First-principles data

With PBEsol, we obtain for a hexagonal MoP(11-20) slab (t_film = 9.6 Å) a N(E) within ~0.2 eV of EF of 0.899 states/eV per atom.
With r2SCAN, we obtain for titanium niobium molybdenum nitride (TiNb2MoN4) in P-6m2 a N(E) within ~0.2 eV of EF of 0.494 states/eV per atom.
With PBE, we obtain for a (110)-oriented slab of scandium selenide (ScSe) (t ≈ 12 Å, outermost Se atoms replaced with P) a N(E) within ~0.2 eV of EF of 0.607 states/eV per atom.
With PBE, we obtain for D1a WNi4 a N(E) within ~0.2 eV of EF of 0.907 states/eV per atom.
With PBE, we obtain for the (010) face of hafnium tungsten titanium carbide (Hf2WTiC4) in C2/m (t_film = 7.9 Å) a N(E) within ~0.2 eV of EF of 0.308 states/eV per atom.
With PBEsol, we obtain for the (101) face of copper thallium sulfide (Cu2TlS2) in I4/mmm (t_film = 3.6 Å) a N(E) within ~0.2 eV of EF of 0.315 states/eV per atom.
Calculations on the (0001) face of vanadium aluminum oxide (VAlO3) in R-3 (t_film = 18.2 Å) with PBEsol yield a N(E) within ~0.2 eV of EF of 0.651 states/eV per atom, a spin polarization ratio near the Fermi energy of 99.67 % and a maximum local spin moment of 1.329 μ_B.
Calculations on FeSi-type CrSi with LDA yield a N(E) within ~0.2 eV of EF of 1.046 states/eV per atom.